Q: What does HSE03 give for orthorhombic ordered TiTaSi0.25Ge0.75 (Amm2, #38) (fixed Zr4Ta4SiGe3 cell)?
A: The calculated band gap is 0.00 eV.

Task: estimate the PBEsol result for trigonal BeMgTe3Zn (P3m1, #156).
Answer: calculated band gap 1.83 eV

Task: estimate the HSE06 result for In2AlGaS2TeSe (Pm).
Answer: calculated band gap 1.75 eV

Q: What does PBEsol give for Au2SrSnCl6 (R-3)?
A: The calculated band gap is 2.21 eV.

Task: estimate the DD-RSH-CAM result for tetragonal ordered Mg0.5Cd0.25Hg0.25Se (I-42m, #121).
Answer: calculated band gap 2.41 eV

Q: What does SCAN0 give for trigonal ordered Hg0.375Zn0.625S0.625Se0.375 (P3m1, #156) ((0001)-plane biaxial strain: +1.2%)?
A: The calculated band gap is 1.60 eV.

Q: What does PBEsol+DMFT give for ZrTiFe2 (P4/mmm)?
A: The calculated band gap is 0.00 eV.

Q: What does HSE06 give for stannite-type CuInMn2Se4 ((001)-plane biaxial strain: -2.25%)?
A: The calculated band gap is 1.90 eV.

Task: estimate the GW (G0W0 from r2SCAN) result for orthorhombic AlGa2In3P6 (C222, #21) (fixed In3Ga2AlAs6 cell).
Answer: calculated band gap 1.29 eV

Q: What does vdW-DF-cx give for trigonal CN5Zr6 (P-3m1, #164)?
A: The calculated band gap is 0.00 eV.

Task: estimate the HISS result for NbSe2Br2 (C2/m) (on the lattice of NbSe2I2).
Answer: calculated band gap 2.39 eV

Task: estimate the HSE06 result for WPt2SSe5 (P3m1).
Answer: calculated band gap 0.00 eV

Experiment gives HfO2 (P21/c) a band gap of 5.7 eV (monoclinic).
Task: estimate the PBE0 result for baddeleyite-type hafnium dioxide.
Answer: calculated band gap 6.45 eV

Q: What does WC give for CdBePH (P3m1)?
A: The calculated band gap is 0.00 eV.

Q: What does r2SCAN give for zircon-type yttrium orthoarsenate (I4_1/amd, #141)?
A: The calculated band gap is 4.72 eV.

Task: estimate the HISS result for HgMn4S2Te3 (R3m) (remark: not the ground state).
Answer: calculated band gap 1.06 eV

Q: What does LDA give for Sc3Au2Rh (P4/mmm)?
A: The calculated band gap is 0.00 eV.

Experiment gives unstrained YSi2 (phase not stated) a band gap of 0 eV (metallic, no gap).
Q: What does PBEsol give for ThSi2-type yttrium disilicide (I4_1/amd, #141) (under uniaxial strain of +1.5% in the [100] direction)?
A: The calculated band gap is 0.00 eV.

Task: estimate the HSE06 result for rhombohedral AgCl3Mg (R-3, #148) (under biaxial strain of +4.5% in the (0001) plane, other dimensions fixed).
Answer: calculated band gap 4.64 eV

Task: estimate the r2SCAN+SOC result for rhombohedral AuMg4Pd2Rh (R-3m, #166) (under uniaxial strain of +2% in the [0001] direction).
Answer: calculated band gap 0.00 eV

As measured, CdSe (F-43m) has a band gap of 1.67 eV (zincblende).
Q: What does PBE0 give for zinc-blende cadmium(II) selenide (F-43m, #216)?
A: The calculated band gap is 2.14 eV.

Q: What does r2SCAN give for cubic AuCuSn (F-43m, #216) (fixed CuInSn cell)?
A: The calculated band gap is 0.00 eV.

Q: What does PBEsol give for ZrTaAu (P4/nmm)?
A: The calculated band gap is 0.00 eV.

Task: estimate the SCAN+rVV10 result for rhombohedral CuIrSr2 (R3m, #160).
Answer: calculated band gap 0.00 eV

Task: estimate the r2SCAN+D3(BJ)+SOC result for orthorhombic NbPt2 (Immm, #71) (shear strain of +3% between the [100] and [001] directions).
Answer: calculated band gap 0.00 eV

Task: estimate the r2SCAN+D3(BJ) result for orthorhombic Au2HgPt (Cmm2, #35).
Answer: calculated band gap 0.00 eV

Experiment gives CuInSe2 (I-42d) a band gap of 1.02 eV (chalcopyrite).
Task: estimate the r2SCAN result for chalcopyrite copper indium selenide (remark: doubtful: the gap is so narrow that the bands may be crossed or inverted).
Answer: calculated band gap 0.04 eV

Task: estimate the HSE06 result for tetragonal CuHg4 (I4/mmm, #139).
Answer: calculated band gap 0.00 eV

As measured, unstrained In2O3 (Ia-3) has a band gap of 2.8 eV (indirect).
Q: What does r2SCAN+D3(BJ) give for bixbyite In2O3 (Ia-3) (+3% biaxial strain in the (111) plane, other dimensions held)?
A: The calculated band gap is 1.32 eV.

Q: What does HSE06 give for tetragonal AuCuNb2V (I4mm, #107)?
A: The calculated band gap is 0.00 eV.

Q: What does SCAN+rVV10 give for ScHfNi2 (Cmmm)?
A: The calculated band gap is 0.00 eV.

Q: What does PBEsol give for NaInZrF6 (P312)?
A: The calculated band gap is 4.29 eV.